formula & system & theory & remark & average inverse relaxation time for phonon-defect scattering at 2 THz (force-constant change ΔK only) [ns⁻¹] & average inverse relaxation time for phonon-defect scattering at 3 THz (force-constant change ΔK only) [ns⁻¹] & average inverse relaxation time for phonon-defect scattering at 4 THz (force-constant change ΔK only) [ns⁻¹] & average inverse relaxation time for phonon-defect scattering at 6 THz (force-constant change ΔK only) [ns⁻¹] & average inverse relaxation time for phonon-defect scattering at 8 THz (force-constant change ΔK only) [ns⁻¹] & average inverse relaxation time for phonon-defect scattering at 12 THz (force-constant change ΔK only) [ns⁻¹] \\
\hline
4H-CSi & H interstitial, 4H polytype, -1 charge state, defect concentration 1×10²⁰ cm⁻³, free-carrier scattering neglected & r2SCAN + T-matrix and Boltzmann transport & this method missed its lab check on dopants that give free carriers; the defect's scattering is probably a little low & 0.12 & 0.64 & 2.5 & 44 & 130 & 48 \\